## CsK4BaMg8Ga8(NO)F48·2H2O(1-11) surface (P1, triclinic)
r2SCAN meta-GGA results
remark: perhaps lowered by a distortion
surface formation energy: 0.64 J m⁻²

## Fe4MgO5 (P-1, triclinic)
r²SCAN+U results
volume per atom: 10.1 Å³ per atom

## Bi9CaLi25 (P63/mcm, hexagonal)
r²SCAN+rVV10 results
bulk modulus: 27 GPa

## PdCaAs (Pnma, orthorhombic)
r2SCAN meta-GGA results
bulk modulus: 86 GPa

## Mo2ZrO5 (C2/c, monoclinic)
r2SCAN meta-GGA results
largest local moment: 0.77 μ_B
saturation magnetic polarisation J_s: 0.00 T
magnetic energy difference ΔE = E_other − E_FM (lowest-energy other order): -29 meV per magnetic atom

## MoFeO4F (C2/c, monoclinic)
r2SCAN meta-GGA results
calculated band gap: 1.95 eV

## AlPtNi (Pnma, orthorhombic)
r2SCAN meta-GGA results
bulk modulus: 205 GPa

## GeIr2O5 (Pm, monoclinic)
r2SCAN meta-GGA results
remark: the magnetic order is undecided
net magnetization: 0.01 μB/atom

## Nb9RuBa6O30 (Cmm2, orthorhombic)
r2SCAN meta-GGA results
density ρ: 5.83 g/cc
energy relative to competing phases: 29 meV per atom
atomisation energy per atom: 6.52 eV per atom

## CoNb2P (P21/m, monoclinic)
r2SCAN meta-GGA results
largest local moment: 0.57 μ_B
saturation magnetic polarisation J_s: 0.13 T
spin polarization ratio at the Fermi energy (absolute value): 11 %
magnetic energy difference ΔE = E_other − E_FM (lowest-energy other order): 8 meV per magnetic atom

## NiNb2Ba (Cmce, orthorhombic)
r2SCAN meta-GGA results
remark: the magnetic order is undecided
net magnetization: 0.01 μB/atom

## U7N12 (R-3, rhombohedral)
r2SCAN meta-GGA results
volume per atom: 14.0 Å³ per atom

## Cu2NiSiS4 (Fmm2)
r2SCAN meta-GGA results
net magnetization: 0.00 μB/atom

## TaSnAlO6 (P21, monoclinic)
r²SCAN+rVV10 results
density ρ: 7.36 g/cc
energy relative to competing phases: 19 meV per atom
atomisation energy per atom: 6.44 eV per atom

## BeMg4Si5F30 (P1, triclinic)
HSE06 hybrid DFT results
calculated E_g (direct): 10.02 eV

## Al3In3Cu4Te11 (C2221, orthorhombic), spin-paired calculation
r²SCAN+rVV10 results
density ρ: 5.58 g/cc
atomisation energy per atom: 3.40 eV per atom